First-principles data

| Crystal | System | Functional | Remark | Activation energy from the local Arrhenius slope for gaseous product desorption at 250 °C [eV] | log10 k in s⁻¹ for the product desorption step at 250 °C |
|---|---|---|---|---|---|
| amorphous HfO2 film surface with an areal OH density of 6.7/nm² | reaction O-H* + Hf(OiPr)4 → O-Hf(OiPr)3* + iPrOH (Hf(OiPr)4 = tetraisopropoxohafnium) at a full inhibitor layer of bis(dimethylamino)dimethylsilane (bound by SiMe2(NMe2)2 + H* → SiC4H12N* + C2H7N; 1.7 per nm²), A = 1.19 nm², P = 10 Pa | transition-state theory on HSE06-D3(BJ)//r2SCAN+rVV10 | not checked against measurements; a surface atom is drawn up, over an unknown barrier; one patch of a glass that a learned potential made; with estimated vibrations | 0.54 | 12.1 |